Crystal	Space group	System	Theory	Ionization potential (IP) [eV]	expt.
AlN (aluminum nitride)	-	(11-20) face, 7.8 Å thin film	PBE	5.64	AlN (P63mc): ionisation energy = 9.5 eV (air-exposed epitaxial film, unchanged after sputter and anneal, synchrotron ARUPS)
trigonal GaInSe2	#164	sheet, layer count 2	r2SCAN+D4	5.74	-
trigonal AlInN2 (11-20) surface	#156	6.7 Å thin film	PBE+D3	5.42	-
trigonal CaBa2F6 (11-20) surface	#164	8.5 Å thin film	PBEsol	6.51	-